First-principles data

β-cristobalite SiO2 (space group I-42d) by GW (G0W0 from PBE) -> calculated band gap 9.0 eV; vs experiment: SiO2 (quartz, P3121): band gap = 9.0 eV (approximate)
trigonal B3As2Bi (space group P3m1), keeping the B3As2Sb lattice by HSE -> calculated band gap 0.7 eV
tetragonal Hf3TiH8 (space group I4/mmm) by DFT-LDA -> calculated band gap 0.0 eV
hcp Lu, +3% equibiaxial strain in (0001), other strain components zero by r²SCAN -> calculated band gap 0.0 eV; vs experiment: unstrained Lu (P63/mmc): band gap = 0 eV (a metal, no gap)